formula	space group	case	theory	result
N2ScZr	P4/mmm	uniaxial strain ∥ [110]: -1.5%	r²SCAN	mean transverse strain 0.276 %
Pb2MgCrO6	I4/m	-	HSE	volume 11.6 Å³/atom
Bi4SeTe5	R-3m	uniaxial strain ∥ [1-100]: +0.8%	GFN1-xTB (tight binding)	volume 29.4 Å³/atom
Ge2SSe	I-42d	-	GGA-PBEsol	density of states within about 0.2 eV of the Fermi level 0.372 states/eV per atom
GaHf2	I4/mmm	-	GGA-PBEsol	density of states within about 0.2 eV of the Fermi level 0.456 states/eV per atom; mean Fermi velocity 5.192 10⁵ m/s; shear modulus (Hill average) 47.67 GPa; Young's modulus (Hill average) 126.8 GPa; elastic constant C11 156.1 GPa; elastic constant C12 105.8 GPa
Ag2CdGeTe4	I-42m	-	HSE	formation energy -0.27 eV/atom
SrMgCuGa	R3m	-	GGA-PBEsol	calculated band gap 0.00 eV
Al3As7Ga4	R3m	-	HISS	calculated band gap 2.14 eV